Computed values

Crystal; System; Functional; Remark; log10 of the site-normalised net rate (s⁻¹) at 150 °C, parallel reactions not considered; log10 of the site-normalised net rate (s⁻¹) at 250 °C, parallel reactions not considered; log10 of the site-normalised net rate (s⁻¹) at 350 °C, parallel reactions not considered; log10 of the site-normalised net rate (s⁻¹) at 450 °C, parallel reactions not considered
aminated m-HfO2(001) slab carrying bridge-bonded NH2 (3.8 nm⁻²) and bridge-bonded OH (3.8 nm⁻²); reaction N-H* + Ru(tmm)(CO)3 → N-Ru(CO)3(tmm·H)* (Ru(tmm)(CO)3 = tricarbonyl(trimethylenemethane)ruthenium), 1.06 nm² cell, gas at 10 Pa; transition-state theory on r2SCAN+rVV10; "this method missed its lab check on sticking probabilities; a lower, reacted state exists; the product can fall back, so it assumes a further step that takes 1 s; the slab has a lower form; with estimated vibrations"; -14.4; -14.1; -13.9; -13.7